According to r²SCAN, an O atom (bonded to 1 In, 1 Ga and 1 Zn at 1.80 to 2.08 Å) in amorphous InGaZnO4 of low density (4.75 g/cm³) (defect-free, quenched sample 4) (remark: such values missed their lab check; a learned potential made the glass) has a quadrupole coupling C_Q of ¹⁷O of 4.89 MHz and a field-gradient asymmetry η of 0.19.